hexagonal YNbN2 (P6_3/mmc, No. 194), +1.5% biaxial strain in the (0001) plane
functional: hybrid DFT (HSE06)
V/N: 12.3 Å3/atom

monoclinic LuInO3 (P2_1/m, No. 11)
functional: r2SCAN+D3(BJ)
V/N: 14.8 Å3/atom

trigonal CdZn5S4Te2 (P3m1, No. 156)
functional: DFT (r2SCAN)
V/N: 23.4 Å3/atom

hexagonal Ba2AgCuBi2 (P-6m2, No. 187)
functional: DFT (PBEsol)
E_f: -0.60 eV/atom

EuNiZnAl2 (I4mm)
functional: DFT (r2SCAN)
compression modulus: 78 GPa

orthorhombic Nb5In3 (Cmmm, No. 65)
functional: hybrid DFT (HSE06)
remark: without LO-TO splitting
highest Γ-point phonon frequency: 248 1/cm

orthorhombic Pb2Ge3 (Imma, No. 74), on the lattice of Sn2Ge3
functional: DFT (PBEsol)
DOS within ~0.2 eV of E_F: 0.179 states/eV per atom

tetragonal Al3PAs2 (I-4m2, No. 119)
functional: PBEsol on HSE06 bands+SOC
300 K ab-plane hole mobility μ_h: 191.4 cm2/V·s
hole mobility along the c axis at room temperature: 168.1 cm2/V·s
300 K average hole mobility in the plane of the applied strain: 191.4 cm2/V·s
out-of-plane hole mobility at room temperature (normal to the strain plane): 168.1 cm2/V·s

tetragonal MgLaRhSi2 (I-4m2, No. 119)
functional: DFT (r2SCAN)
DOS within ~0.2 eV of E_F: 0.386 states/eV per atom
Drude plasma frequency for light polarized along c: 3.498 eV
direction-averaged ρλ: 21.01 10⁻¹⁶ Ω m²
resistivity–mean free path product in the basal plane: 22.18 10⁻¹⁶ Ω m²
ρλ product along [001]: 19.00 10⁻¹⁶ Ω m²

cubic HfPdAgZn (F-43m, No. 216)
functional: rMS-RPBEl
V/N: 16.6 Å3/atom

RbRhO2 (R-3m)
functional: DFT-LDA
calculated minimum vertical band gap: 1.521 eV

MgPb2Se3 (P-3m1), +2.4% biaxial strain in the (0001) plane
functional: GW (G0W0 from PBE)
calculated minimum vertical band gap: 0.708 eV